Computed values

Q: What does r2SCAN+rVV10 give for Cu2CaTe2 (P-3m1)?
A: The net magnetization is 0.0 μB per atom.

Q: What does DFT-r2SCAN give for Ta8Ca2C9 (R-3m)?
A: The net magnetization is 0.0 μB per atom.

Q: What does DFT-r2SCAN give for TaHfC2 (P4/mmm)?
A: The net magnetization is 0.0 μB per atom.

Task: estimate the DFT-r2SCAN result for carbon (C) (Fd-3m).
Answer: net magnetization 0.0 μB per atom

Task: estimate the r2SCAN+rVV10 result for CuAgBaGeS4 (I-4).
Answer: net magnetization 0.0 μB per atom

Task: estimate the DFT-r2SCAN result for scandium fluoride (ScF3) (Pnma).
Answer: net magnetization 0.0 μB per atom

Q: What does DFT-r2SCAN give for SnTa7O (I-4m2)?
A: The net magnetization is 0.0 μB per atom.

Q: What does DFT-PBEsol give for Mg2InTaO6 (R3)?
A: The net magnetization is 0.0 μB per atom.

Q: What does DFT-r2SCAN give for BeGaBr3 (P21/c)?
A: The net magnetization is 0.0 μB per atom.

Task: estimate the DFT-r2SCAN result for Mo4Hf4B16H (P3m1).
Answer: net magnetization 0.0 μB per atom

Q: What does DFT-r2SCAN give for Sn2AuPd5 (Cmmm)?
A: The net magnetization is 0.0 μB per atom.

Q: What does DFT-PBEsol give for Zr4HfGe3 (I4/mcm)?
A: The net magnetization is 0.0 μB per atom.

Task: estimate the r2SCAN+rVV10 result for lithium metaarsenate (LiAsO3) (Pnna).
Answer: net magnetization 0.0 μB per atom

Task: estimate the DFT-HSE06 result for Rb2O2 (Immm).
Answer: net magnetization 0.0 μB per atom

Q: What does DFT-r2SCAN give for GaTl2Ni5 (I4/mmm) (remark: the magnetic order is undecided)?
A: The net magnetization is 0.2 μB per atom.

Q: What does DFT-r2SCAN give for SnCa4As4 (P21)?
A: The net magnetization is 0.0 μB per atom.

Q: What does r2SCAN+rVV10 give for In7Te8I5 (P1)?
A: The net magnetization is 0.0 μB per atom.

Task: estimate the rev-vdW-DF2 result for CuSb4I11Br8Cl24 (P-1).
Answer: net magnetization 0.0 μB per atom

Task: estimate the PBE0 result for double perovskite TaScBa2O6 (Fm-3m).
Answer: net magnetization 0.0 μB per atom

Q: What does r2SCAN+rVV10 give for ZnCd3Hg2F12 (Pmm2)?
A: The net magnetization is 0.0 μB per atom.

Task: estimate the DFT-r2SCAN result for Zn2CdSiAs2S2 (P-4m2).
Answer: net magnetization 0.0 μB per atom

Q: What does DFT-r2SCAN give for Co8Mn4NbTa3Sb8 (R3m) (remark: the magnetic order is undecided)?
A: The net magnetization is 0.0 μB per atom.

Q: What does DFT-r2SCAN give for ZnPb2SF4 (Pm)?
A: The net magnetization is 0.0 μB per atom.

Q: What does r2SCAN+rVV10 give for SnGe6Si (I-4)?
A: The net magnetization is 0.0 μB per atom.

Q: What does BEEF-vdW give for V3FeMn2O8 (R3m)?
A: The net magnetization is 0.1 μB per atom.

Task: estimate the DFT-r2SCAN result for ZnSrAsH (P4/nmm).
Answer: net magnetization 0.0 μB per atom

Q: What does DFT-r2SCAN give for GaZnCdLiO4 (Pc)?
A: The net magnetization is 0.0 μB per atom.

Task: estimate the DFT-r2SCAN result for Sn2Cu5 (R-3m).
Answer: net magnetization 0.0 μB per atom

Task: estimate the r2SCAN+rVV10 result for HfGeTe (P4/nmm).
Answer: net magnetization 0.0 μB per atom

Task: estimate the DFT-r2SCAN result for Al2Fe8Si (C2/m).
Answer: net magnetization 1.8 μB per atom

Q: What does DFT-r2SCAN give for L12 PtNi3?
A: The net magnetization is 0.7 μB per atom.
In the lab, it shows a saturation moment per atom of 0.415 μB (Cu3Au type, 0 K, ordered state).

Task: estimate the DFT-r2SCAN result for Cr2AgAs2S4 (P3m1) (remark: the magnetic order is undecided).
Answer: net magnetization 0.6 μB per atom